Computed values

| Crystal | Space group | Functional | Electrical resistivity at 300 K [μΩ·cm] |
|---|---|---|---|
| orthorhombic La2AlSi2 | Immm | DFT (PBEsol) | 62.0 |
| hexagonal LaPd2Al3 | P6/mmm | DFT (r2SCAN) | 15.6 |
| trigonal PtCuSn2 | P-3m1 | DFT (PBEsol) | 9.3 |
| Sc3AuBe3Si2 | P-62m | DFT (r2SCAN) | 17.1 |
| BaZnInPb2 | I4mm | DFT (r2SCAN) | 16.4 |
| tetragonal Mg3Au2Bi | P4/mmm | DFT (r2SCAN) | 13.2 |
| trigonal La2CF | P-3m1 | DFT (r2SCAN) | 170.3 |
| Y3ZnCl3 | Pm-3m | DFT (PBEsol) | 34.0 |
| orthorhombic Lu2ScNiC4 | Immm | DFT (PBEsol) | 51.6 |
| hexagonal ThBeSi | P-6m2 | DFT (r2SCAN) | 12.8 |
| tetragonal Zr4RuOs3 | I4/mmm | DFT (PBEsol) | 4.9 |
| tetragonal Cs2Au | I4/mmm | DFT (r2SCAN) | 43.8 |
| Ca2MgPd3 | R-3m | DFT (PBEsol) | 8.1 |
| hexagonal SrIr3B2 | P6/mmm | DFT (PBEsol) | 12.4 |
| rhombohedral ScHfC2 | R-3m | DFT (r2SCAN) | 9.1 |
| hexagonal Th2Zr3B10 | P6/mmm | DFT (r2SCAN) | 10.7 |